Simulation summary

Rh monomer on monolayer MoSe2 by transition-state theory on PBEsol with r2SCAN+rVV10's prefactor (remark: the same calculation in r2SCAN+rVV10 missed its lab check on barriers) → jump rate per path along the easiest diffusion direction at 25 °C 0.00044 s⁻¹, jump rate per path along the easiest diffusion direction at 100 °C 0.84 s⁻¹, jump rate per path along the easiest diffusion direction at 250 °C 4600 s⁻¹, jump rate per path along the easiest diffusion direction at 400 °C 550000 s⁻¹